crystal  system  functional  remark  quadrupole coupling constant C_Q of ¹¹⁵In [MHz]  EFG asymmetry parameter η
low-density amorphous InGaZnO4 (4.75 g/cm³)  In atom (with a share of the trapped electrons; neighbours O at 2.14, 2.14 and 2.18 Å; nearest metal In at 2.96 Å; 1.87 Å from the defect) at an O vacancy (charge 0; the missing O was bonded to 3 In; nearest metals In at 1.9 Å, In at 2.0 Å, In at 3.0 Å, Zn at 3.3 Å and In at 3.6 Å)  r²SCAN  such values missed their lab check, which had only other elements; a learned potential made the glass  119  0.71